1. electron-attachment-induced OH loss from gas-phase RuF(OH) giving RuF⁻: CCSD(T)//ωB97X-D3(BJ) (remark: not checked against measurements) thermochemical threshold E<sub>th</sub>(0 K) 2.70 eV
2. dissociative electron capture by gaseous AlCl3(AsH3) to give AlCl2(AsH3) + Cl⁻: CCSD(T)//ωB97X-D3(BJ) (remark: not checked against measurements) thermochemical threshold E<sub>th</sub>(0 K) 1.66 eV
3. e + C<sub>2</sub>HF<sub>5</sub> → CHF<sub>2</sub> + CF<sub>3</sub>+ + 2e (dissociative ionization, gas phase), parent molecule: pentafluoroethane: ωB97M-V//ωB97X-D3(BJ) thermochemical threshold E<sub>th</sub>(0 K) 13.04 eV
4. process e⁻ + TaCl<sub>4</sub>(NH<sub>2</sub>) → TaCl<sub>4</sub> + NH<sub>2</sub>⁻ (dissociative attachment, gas phase): PBE0-D3(BJ)//ωB97X-D3(BJ) (remark: not checked against measurements) thermochemical threshold E<sub>th</sub>(0 K) 3.04 eV
5. EI fragmentation Si(SiH<sub>3</sub>)<sub>3</sub> + e⁻ → [SiH<sub>3</sub>]⁺ + Si(SiH<sub>3</sub>)<sub>2</sub> + 2e⁻ (gas phase): r²SCAN-D4//ωB97X-D3(BJ) (remark: not checked against measurements) thermochemical threshold E<sub>th</sub>(0 K) 11.16 eV
6. gas-phase dissociative electron attachment e⁻ + ZnMeF → ZnMe + F⁻: r²SCAN-D4//ωB97X-D3(BJ) (remark: not checked against measurements) thermochemical threshold E<sub>th</sub>(0 K) 2.20 eV
7. gas-phase dissociative ionization e⁻ + Ni(CO)2(SMe2) → Ni(CO)(SMe2)⁺ + CO + 2 e⁻: ωB97M-V//ωB97X-D3(BJ) (remark: not checked against measurements; far from the other functionals; the double hybrid and the other functionals disagree) thermochemical threshold E<sub>th</sub>(0 K) 7.40 eV
8. gas-phase electron-impact dissociative ionization POF<sub>3</sub> + e⁻ → O⁺ + PF<sub>3</sub> + 2e⁻: PBE0-D3(BJ)//ωB97X-D3(BJ) (remark: not checked against measurements) thermochemical threshold E<sub>th</sub>(0 K) 19.31 eV
9. the gas-phase dissociative electron attachment e⁻ + Ta(NEt)H3 → TaH3 + NEt⁻: PBE0-D3(BJ)//ωB97X-D3(BJ) (remark: not checked against measurements) thermochemical threshold E<sub>th</sub>(0 K) 6.21 eV
10. gas-phase dissociative ionization e⁻ + SnH(OMe)2 → SnH(OMe)⁺ + OCH3 + 2 e⁻: ωB97M-V//ωB97X-D3(BJ) (remark: not checked against measurements) thermochemical threshold E<sub>th</sub>(0 K) 10.29 eV
11. formation of the SiCl(NH<sub>2</sub>)<sub>2</sub>⁺/Cl⁻ ion pair in electron collisions with free SiCl<sub>2</sub>(NH<sub>2</sub>)<sub>2</sub> molecules: r²SCAN-D4//ωB97X-D3(BJ) (remark: not checked against measurements) thermochemical threshold E<sub>th</sub>(0 K) 7.53 eV
12. the gas-phase dissociative electron attachment e⁻ + Ni(MeCp)F → NiF + MeCp⁻: B2GP-PLYP-D3(BJ)//ωB97X-D3(BJ) (remark: not checked against measurements) thermochemical threshold E<sub>th</sub>(0 K) 1.46 eV
13. gas-phase dissociative ionization e⁻ + ZnMe(nBu) → ZnMe⁺ + nBu + 2 e⁻: PBE0-D3(BJ)//ωB97X-D3(BJ) (remark: not checked against measurements) thermochemical threshold E<sub>th</sub>(0 K) 10.10 eV
14. gas-phase dissociative electron attachment e⁻ + Sn(vinyl) → Sn + C2H3⁻: r²SCAN-D4//ωB97X-D3(BJ) (remark: not checked against measurements; an atom's spin-orbit lowering may be too small) thermochemical threshold E<sub>th</sub>(0 K) 2.04 eV
15. gas-phase dissociative electron attachment e⁻ + Si(O)Me → SiMe + O⁻: r²SCAN-D4//ωB97X-D3(BJ) (remark: not checked against measurements) thermochemical threshold E<sub>th</sub>(0 K) 4.83 eV
16. gas-phase dissociative electron attachment e⁻ + c-C4H3F5 → C4H2F5⁻ (SMILES FC1[CH]C(F)(F)C1(F)F) + H, parent molecule: 1,1,2,2,3-pentafluorocyclobutane: r²SCAN-D4//ωB97X-D3(BJ) (remark: not checked against measurements) thermochemical threshold E<sub>th</sub>(0 K) 1.60 eV
17. gas-phase dissociative electron attachment e⁻ + WF5(OEt) → WF4(OEt)⁻ + F: PBE0-D3(BJ)//ωB97X-D3(BJ) (remark: not checked against measurements) thermochemical threshold E<sub>th</sub>(0 K) 3.33 eV
18. e + P(SH)<sub>3</sub> → SH + P(SH)<sub>2</sub>+ + 2e (dissociative ionization, gas phase): PBE0-D3(BJ)//ωB97X-D3(BJ) (remark: not checked against measurements) thermochemical threshold E<sub>th</sub>(0 K) 10.00 eV
19. gas-phase dissociative electron attachment e⁻ + 4-NCC6H4NH2 → C6H6N⁻ (SMILES Nc1cc[c]cc1) + CN, parent molecule: 4-aminobenzonitrile: PBE0-D3(BJ)//ωB97X-D3(BJ) (remark: not checked against measurements) thermochemical threshold E<sub>th</sub>(0 K) 5.27 eV
20. gas-phase dissociative ionization e⁻ + AcOtBu → OtBu + CH3CO⁺ + 2 e⁻, parent molecule: tert-butyl acetate: ωB97M-V//ωB97X-D3(BJ) thermochemical threshold E<sub>th</sub>(0 K) 11.10 eV
21. CHI<sub>2</sub>⁺ + Cl + 2e⁻ channel in electron ionization of gaseous CHClI<sub>2</sub>: CCSD(T)//ωB97X-D3(BJ) thermochemical threshold E<sub>th</sub>(0 K) 10.80 eV
22. gas-phase dissociative electron attachment e⁻ + GeHMe3 → GeMe3 + H⁻: B2GP-PLYP-D3(BJ)//ωB97X-D3(BJ) (remark: not checked against measurements) thermochemical threshold E<sub>th</sub>(0 K) 3.06 eV
23. In(NH<sub>2</sub>)⁺ + H + 2e⁻ channel in electron ionization of gaseous InH(NH<sub>2</sub>): ωB97M-V//ωB97X-D3(BJ) (remark: not checked against measurements) thermochemical threshold E<sub>th</sub>(0 K) 9.00 eV
24. the gas-phase dissociative ionization e⁻ + GaF3(NCMe) → GaF2(NCMe) + F⁺ + 2 e⁻, NCMe: acetonitrile: r²SCAN-D4//ωB97X-D3(BJ) (remark: not checked against measurements) thermochemical threshold E<sub>th</sub>(0 K) 23.07 eV